Crystal & Symmetry & System & Functional & Remark & Result \\
\hline
atomic H adsorbed on Al/Rh-terminated RhAl(110) precovered with 4.9 AlCl per nm² & - & 1.01 nm² cell & r2SCAN+rVV10//rev-vdW-DF2 & the same calculation in rev-vdW-DF2 missed its lab check on clean surfaces & reaction energy of formation from gaseous H$_2$ -0.46 eV; ΔΔE_ads vs. clean surface (positive = weaker binding) 0.14 eV \\
thermal ALD of CuAl2 on Al-terminated θ-CuAl2(001) from [CuCl]3, then Al(CH3)3, then H2 & - & doses: 10 Pa for 2 s then 100 Pa for 10 s then 100 Pa for 10 s, with 5 s purges & a mean-field microkinetic model on r2SCAN+rVV10//rev-vdW-DF2 (worse than guessing on published processes) & this model missed its lab check; growth may be false or begin too cold, as the functionals may put it too far downhill; growth from the precursor alone may be false; saturation is unsure, as dense layers rebuild the surface; the cycles deposit an excess of the co-reactant's metal, off the film's composition, with solid C favoured; the amount may depend on the film's assumed reach; the co-reactant alone keeps depositing its own metal; not yet steady & net number of Al atoms deposited per unit area per cycle at 400 °C 71 atoms/nm²; net number of Cu atoms deposited per unit area per cycle at 400 °C 16 atoms/nm² \\
gallium(III) nitride (GaN) & - & manganese-boron pair (Mn$_{\mathrm{Ga}}$–B$_{\mathrm{Ga}}$), charge -1, spin 5/2, about C1 symmetry, nucleus: Ga with 4 N at 1.90 to 1.97 Å, 3.2 Å from the atom with the most spin & DD-PBE0 on HSE06 geometries & the isotropic part lacks core polarization & A$_{iso}$(⁶⁹Ga) 8.61 MHz; Ga-69 dipolar hyperfine constant A$_{dip}$ (A∥ = A$_{iso}$ + 2A_dip) 0.55 MHz \\
fourth intermediate in the aqueous cleavage of the Si-O bond of SiF3-OGa(OH)2(H2O) (a cluster model of a silicate of Ga) by H3PO4 & - & 3 further explicit waters, etchant at 1 mol/L, associative path; at this point: adduct & B3LYP-D4/C-PCM & - & length of the Si–O bond to the leaving group 1.805 Å \\
Si-N cleavage reaction in silicon nitride wet etching by aqueous HF$_2$⁻ (model cluster SiF$_3$-N(SiH$_3$)$_2$) & - & microsolvated by 2 extra waters, 1 mol/L etchant, associative route & DLPNO-CCSD(T)/CBS//B3LYP-D4 plus ωB97M-V/SMD solvation & this method missed its lab check; the change with temperature is unreliable; ωB97M-V's Si-N barriers are far below those from measured etch rates & per-bond log10 TST rate (rate in s⁻¹) for 1 M etchant at T = 80 °C 5.0 \\
hafnium dioxide (HfO$_2$) & Pca2$_1$, #29 & cobalt interstitial defect, lowest-energy state along the hop path & r2SCAN & not checked against measurements & relaxation volume ΔV$_{rel}$ of the 0 charge state 8.7 Å3 \\
overall reaction WCl$_6$ (g) + 3H$_2$ (g) → W (s) + 6HCl (g) & - & - & ωB97M(2) with measured sublimation enthalpies & the same calculation in ωB97M-V missed its lab check & reaction enthalpy ΔH at T = 298 K 0.25 eV \\
amorphous InGaZnO4 of low density (5.24 g/cm³) & - & In atom (bonded to 5 O; 3.89 Å from the defect) at an O vacancy (charge 0; the missing O was bonded to 2 Ga and 1 Zn; nearest metals Ga at 1.3 Å, Ga at 1.5 Å, Zn at 3.1 Å, Ga at 3.9 Å and In at 3.9 Å) & r2SCAN & not checked against measurements; a learned potential made the glass; with the core hole its sign may differ & In 1s binding energy shift in the initial-state approximation, relative to the In mean in the pristine film -0.41 eV; In 1s binding energy shift in the initial-state approximation, relative to the same atom without the defect -0.06 eV \\
clean Ge(111)-(2×2) adatom reconstruction & - & reaction GeCl4(g) → GeCl3* + Cl* (dissociative adsorption; GeCl3 goes to the Ge rest atom and Cl to the Ge adatom) at an adatom and the nearest rest atom (bare Ge and bare Ge), 1.66 nm² surface cell & RPBE//r2SCAN+rVV10 & r2SCAN+rVV10 missed its lab check on barriers; the saddle may be that of another motion & surface reaction barrier from the adsorbed reactant, E$_{act}$ 0.02 eV; E$_{TS}$ relative to separated reactants 0.52 eV; reverse barrier 1.49 eV; overall energy barrier (largest rise from any state to a later one) 0.52 eV \\
TiN(100) (clean surface) & - & C atom (in C5H5; bonded to H and 2 C; C-C 1.39 to 1.43 Å; one of 2 alike) of reacted NiCp2 (split into C5H5Ni (on N) and C5H5 (on Ti)), surface coverage 0.86 nm⁻² & r2SCAN ΔSCF on r2SCAN+rVV10 geometries & not checked against measurements; other products may be lower & E$_B$(C 1s) + Φ(adsorbate-free surface) − E$_B$(C 1s of C bonded to 4 H in gas-phase CH$_4$) -4.24 eV; initial-state C 1s binding energy shift (vs. C bound to 4 H in gaseous CH$_4$, work function of the adsorbate-free surface added) -0.67 eV; final-state (FS) term of the C 1s CLS (ref. C bound to 4 H in CH$_4$ gas, adsorbate-free surface WF added) -3.57 eV \\
Cl-passivated Si(001)-2×1 & - & band of the Ge-Si stretch of Si bonded to three Cl and Ge (mixed with the symmetric Si-Cl stretch of Cl bonded to Si; skeletal bend at Si bonded to three Cl and Ge; one mode per cell) at the reacting site after the step SiCl2(g) + Cl* → SiCl3* (at a surface Ge atom next to Si), cell area 2.4 nm² & r2SCAN+rVV10 & the product may have lower forms & wave number (harmonic) 324 cm-1 \\
F-43m CdTe host with lithium incorporated at 3.12% of the cadmium lattice positions (4.5×10²⁰ cm⁻³) & - & periodic impurity array (q = 0), undoped r2SCAN+rVV10 latt. params., w/o SOC & LAK on r2SCAN geometries & the same calculation in HSE06 missed its lab check & BM shift (undoped host, RBA, same hole density p) 0.250 eV; rigid-band optical mass of the undoped host at the same hole density 0.619 mₑ; bare plasma frequency ω$_p$ of the pristine host under rigid-band p-type doping to the same carrier density 1.00 eV \\